Simulation summary

rhombohedral Ga₆AsP₅ (space group #146) by hybrid DFT (HSE06) → onset of strong absorption (10 per μm) 3.300 eV, reflectance at 589 nm 28.22 %, refractive index at 589 nm 3.267, extinction coefficient at 589 nm 0.001, refractive index at 193 nm 2.053, extinction coefficient at 193 nm 3.169
tetragonal GaAl₅As₆ (space group #115) by DFT (r2SCAN) → onset of strong absorption (10 per μm) 3.043 eV, reflectance at 589 nm 28.87 %, refractive index at 589 nm 3.322, extinction coefficient at 589 nm 0.009, refractive index at 193 nm 1.332, extinction coefficient at 193 nm 2.748
monoclinic KNaCdSnS₄ (space group #5) by DFT (PBEsol) (remark: doubtful: it relaxed to a cell whose proportions differ from the given one's by over 8%) → onset of strong absorption (10 per μm) 2.895 eV, reflectance at 589 nm 20.46 %, refractive index at 589 nm 2.650, extinction coefficient at 589 nm 0.056, refractive index at 193 nm 1.984, extinction coefficient at 193 nm 1.594
orthorhombic RbCsAu₄AsP (space group #22) by DFT (PBEsol) → onset of strong absorption (10 per μm) 1.197 eV, reflectance at 589 nm 42.49 %, refractive index at 589 nm 2.859, refractive index at 193 nm 1.505, extinction coefficient at 193 nm 1.164